Computed values

O-site N with added H close to the a-SiO2/a-InGaZnO4 interface, a-InGaZnO4 side of interface 1, d = 3.0 Å; HISS (remark: one site in one model; a metastable level in HSE06; the passivant doesn't stay bonded at the defect; includes a wider rearrangement of the stack; an unsure charge correction; its depth differs with its charge; the same calculation in HSE06 missed its lab check); E_t − E_v (+3/+2), a-InGaZnO4 1.70 eV